Computed values

Crystal, Symmetry, Method, Lowest optical phonon at the zone centre (negative if imaginary) [cm⁻¹]
rhombohedral ordered Mg₀.₂₅Cd₀.₇₅S₀.₂₅Se₀.₇₅, "R3m, rhombohedral", GGA-PBEsol, 28.56
TaW3, Cmmm, EAM (force field), 78.12
rhombohedral SrPbF₄, "R3̄m, rhombohedral", SevenNet-0 (machine-learned potential), 65.30
rhombohedral InCu₃O₂, "R3̄m, rhombohedral", MACE-MPA-0 (machine-learned potential), 37.62
tetragonal LaY₃P₄, "I4/mmm, tetragonal", MACE-MPA-0 (machine-learned potential), 97.98
MnFeSe2, P-3m1, PET-OMat-S (machine-learned potential), 130.1
monoclinic KAgSiO₃, "C2/c, monoclinic", GGA-PBEsol, -41.88
HfZrN2, P-6m2, PET-OMat-S (machine-learned potential), 145.1
Ga2Al2GeO8, C2/m, GGA-PBEsol, 108.6
tetragonal ordered Sc₀.₈In₀.₂N, "I4/mmm, tetragonal", PET-OMAD-S (machine-learned potential), 110.0
monoclinic Ta₂NbTe₆, "Cm, monoclinic", PET-OMAD-S (machine-learned potential), 53.16
tetragonal ordered CsBr₀.₅I₀.₅, "P4/mmm, tetragonal", MACE-MPA-0 (machine-learned potential), 31.27
cubic Cu₄OS, "P4̄3m, cubic", GGA-PBEsol, -25.58
trigonal PdNiAl₃, "P3m1, trigonal", EAM (force field), 84.80
monoclinic Ba₂SrSi₆, "C2/m, monoclinic", MACE-MPA-0 (machine-learned potential), 68.84
orthorhombic ScVSi₂, "Pmc2₁, orthorhombic", PET-OMat-S (machine-learned potential), 140.5
rhombohedral ordered In₀.₂Ga₀.₆Al₀.₂P, "R3m, rhombohedral", PET-OMat-S (machine-learned potential), 47.68
tetragonal HfCo₂Si, "P4/mmm, tetragonal", GGA-PBEsol, 121.5
monoclinic Ta₂WMo₂, "C2/m, monoclinic", PET-OMAD-S (machine-learned potential), 113.5
HfZrTi2N2, Cmmm, GGA-PBEsol, 57.14
orthorhombic Mn₂HgS₃, "Imm2, orthorhombic", PET-OMat-S (machine-learned potential), 36.52
Hf4TiN5, I4/mmm, PET-MAD-S 1.6 (machine-learned potential), 69.79
Mo2Ga5, P4/mbm, PET-OMat-S (machine-learned potential), 24.71
orthorhombic ordered GaP₀.₄As₀.₆, "Imm2, orthorhombic", MACE-MPA-0 (machine-learned potential), 68.25